First-principles data

InBiS2 (C2/m), (010) surface, 7.4 Å film
functional: r2SCAN+SOC
electron affinity: 4.74 eV

ZrIrP (Pnma), (100) surface, 6.5 Å film
functional: r2SCAN+SOC
electron affinity: 4.52 eV

Ge2AlTaO6 (R3), sheet, 1 layer
functional: vdW-DF-C09
electron affinity: 3.13 eV

Al₂V₂O₇(0 0 1) (C2/c, no. 15), 4.8-Å-thick slab
functional: HISS
electron affinity: 3.80 eV

Al₂PAs(1 1 0) (I4̄2d, no. 122), 9.8-Å-thick slab
functional: LDA
electron affinity: 4.82 eV

Zn₆S₅Se(1 0 0) (C2, no. 5), 5.7-Å-thick slab
functional: GGA-PBEsol
electron affinity: 3.71 eV

Sr₂Sc₂O₅(0 1 0) (C2/m, no. 12), 6.2-Å-thick slab
functional: BLYP
electron affinity: 0.32 eV

Pb₄S₃Se(0 1 0) (P2₁/m, no. 11), 4.2-Å-thick slab
functional: GGA-PBEsol
electron affinity: 3.16 eV

InGaSSe(1 0 0) (Pmn2₁, no. 31), 9.7-Å-thick slab
functional: HISS
electron affinity: 4.41 eV

TiSiO₄(101̄0) (P6₃mc, no. 186), 4.8-Å-thick slab
functional: mTASK
electron affinity: 4.16 eV

CoPSe (Pca21), (100) surface, 11.0 Å film
functional: HISS
electron affinity: 4.47 eV

Sn3Sb2Se6 (P-31m), (10-11) surface, 9.3 Å film
functional: GGA-PBEsol
electron affinity: 3.85 eV

InGaAlAs₃(112̄0) (P3m1, no. 156), 4.1-Å-thick slab
functional: r²SCAN
electron affinity: 3.55 eV

MgMoO₄ (C2/c, no. 15), freestanding sheet, layer count 1
functional: r2SCAN+D3(BJ)
electron affinity: 4.73 eV

Nb₃TeCl₇, neutral Cl vacancy (site 2 of 3) in a sheet, supercell of 33 atoms
functional: HSE
remark: doubtful: differences from other cells or methods may come from unequal k-meshes, smearings or other settings
electron affinity: 4.67 eV

HgZnSe2 (Pna21), (100) surface, 10.7 Å film
functional: GGA-PBEsol
electron affinity: 4.63 eV